Simulation summary

## hexagonal EuIn2 in P63/mmc
r2SCAN results
electrons per atom (filled shells, In 5p): 2.0
band centre from the Fermi level (filled shells, In 5p): -2.48 eV

## ScCoRh2B in P4/mmm
r2SCAN results
electrons per atom (filled shells, Sc 3d): 1.7
band centre from the Fermi level (filled shells, Sc 3d): -2.70 eV
electrons per atom (filled shells, Co 3d): 7.8
band centre from the Fermi level (filled shells, Co 3d): -2.17 eV
electrons per atom (filled shells, Rh 4d): 8.3
band centre from the Fermi level (filled shells, Rh 4d): -3.17 eV

## orthorhombic Y2IrPtSi4 in Amm2
r2SCAN results
electrons per atom (filled shells, Y 4d): 2.1
band centre from the Fermi level (filled shells, Y 4d): -2.75 eV
electrons per atom (filled shells, Ir 5d): 8.1
band centre from the Fermi level (filled shells, Ir 5d): -3.65 eV
electrons per atom (filled shells, Pt 5d): 8.9
band centre from the Fermi level (filled shells, Pt 5d): -4.78 eV

## tetragonal La5Sb2AsN in P4/mmm
r2SCAN+rVV10 results
electrons per atom (filled shells, Sb 5p): 3.7
band centre from the Fermi level (filled shells, Sb 5p): -2.62 eV
electrons per atom (filled shells, As 4s): 1.5
band centre from the Fermi level (filled shells, As 4s): -10.28 eV
electrons per atom (filled shells, As 4p): 3.8
band centre from the Fermi level (filled shells, As 4p): -2.30 eV

## triclinic Rb2CoPu3O12 in P-1
r2SCAN+U results
electrons per atom (filled shells, Pu 5f): 4.8
band centre from the valence band top (filled shells, Pu 5f): -1.83 eV
electrons per atom (filled shells, O 2p): 4.5
band centre from the valence band top (filled shells, O 2p): -2.68 eV

## monoclinic In3SnI5 in C2/c
r2SCAN+rVV10 results
electrons per atom (filled shells, I 5p): 5.2
band centre from the valence band top (filled shells, I 5p): -2.14 eV

## perovskite calcium ruthenium trioxide
r2SCAN results
electrons per atom (filled shells, Ru 4d): 5.9
band centre from the Fermi level (filled shells, Ru 4d): -4.05 eV
electrons per atom (filled shells, O 2p): 5.0
band centre from the Fermi level (filled shells, O 2p): -4.49 eV

## LiPaIr in P4/nmm
r2SCAN results
electrons per atom (filled shells, Pa 6d): 3.2
band centre from the Fermi level (filled shells, Pa 6d): -2.99 eV
electrons per atom (filled shells, Pa 5f): 1.6
band centre from the Fermi level (filled shells, Pa 5f): -1.94 eV
electrons per atom (filled shells, Ir 5d): 7.7
band centre from the Fermi level (filled shells, Ir 5d): -3.49 eV

## monoclinic C9H13NO3 in P21
r2SCAN+rVV10 results
electrons per atom (filled shells, N 2p): 3.4
band centre from the valence band top (filled shells, N 2p): -7.84 eV

## monoclinic Pt5P2 in C2/c
r2SCAN results
electrons per atom (filled shells, Pt 5d): 8.8
band centre from the Fermi level (filled shells, Pt 5d): -3.89 eV
electrons per atom (filled shells, P 3p): 3.4
band centre from the Fermi level (filled shells, P 3p): -5.93 eV

## monoclinic Na2MnPa2Se6 in C2/m
r2SCAN+rVV10 results
electrons per atom (filled shells, Mn 3d): 5.3
band centre from the valence band top (filled shells, Mn 3d): -3.90 eV
electrons per atom (filled shells, Pa 6d): 2.4
electrons per atom (filled shells, Pa 5f): 1.8
band centre from the valence band top (filled shells, Pa 5f): -1.06 eV
electrons per atom (filled shells, Se 4p): 4.7

## Cs2CeAsS3Cl2 in Pnma
r2SCAN+rVV10 results
electrons per atom (filled shells, Cs 5p): 6.0
band centre from the valence band top (filled shells, Cs 5p): -8.74 eV
electrons per atom (filled shells, Ce 5d): 1.6
electrons per atom (filled shells, Ce 4f): 1.2
band centre from the valence band top (filled shells, Ce 4f): -0.27 eV
electrons per atom (filled shells, As 4s): 1.7